Simulation summary

r²SCAN+rVV10 on rev-vdW-DF2 geometries run on clean cobalt (0001) surface, ordered monolayer of the alkyne C20H38 (R-C≡CH → RCC* + ½ H2, R = octadecyl), 2-molecule cell, 5.44 molecules/nm² (remark: not checked against measurements; uncertain by about 0.2 μB) finished: change in the ferromagnetic slab's spin moment on coating = -0.5 μB per molecule